Simulation summary

L12 Pd$_{3}$Mn (111) (Pm$\bar{3}$m, no. 221), 4.4 Å film by PBEsol+SOC (remark: doubtful) => N(E) within ~0.2 eV of E$_{F}$ 0.888 states/eV per atom
AuPt$_{5}$Mg$_{2}$ (Pbam, no. 55), neutral antisite Au on the Pt sublattice (site 2 of 3), 32-atom cell, from the pure elements by r²SCAN => ΔE$_{f}$ 0.21 eV